Computed values

When Fe2O5 [C2/m, no. 12] (constrained to the Ru2O5 lattice) is calculated with PBEsol, the density of electronic states g(E) within roughly 0.2 eV on either side of the Fermi level is 0.521 states/eV per atom, the spin polarization ratio near the Fermi energy is 5.02 % and the maximum local spin moment is 2.112 Bohr magnetons.

When AlIrZn2 [I-4m2, no. 119] is calculated with r2SCAN+SOC, the density of electronic states g(E) within roughly 0.2 eV on either side of the Fermi level is 0.287 states/eV per atom and the average Fermi velocity is 6.156 10⁵ m/s.

When rhombohedral antimony (under biaxial strain of +3% in the (10-10) plane) is calculated with r2SCAN+SOC, the density of electronic states g(E) within roughly 0.2 eV on either side of the Fermi level is 0.079 states/eV per atom.

We ran OFR2 on SrCuSi3 [I4mm] and found that its density of electronic states g(E) within roughly 0.2 eV on either side of the Fermi level is 0.194 states/eV per atom.